Formula	Case	Theory	Remark	Segregation energy relative to the same defect in bulk CoSi (negative = favourable) [eV]
diffusion of the Co vacancy along the coincidence interface of B20 CoSi(001) with Ru(0001)	5:15 interface supercell, azimuthal rotation 11.6°, misfit strain of 2.5% and -1.4% taken up by Ru	DFT-PBEsol	the same calculation in r2SCAN missed its lab check; an idealized interface; not relaxed in its magnetic state; the interface was relaxed in a higher electronic state	-0.69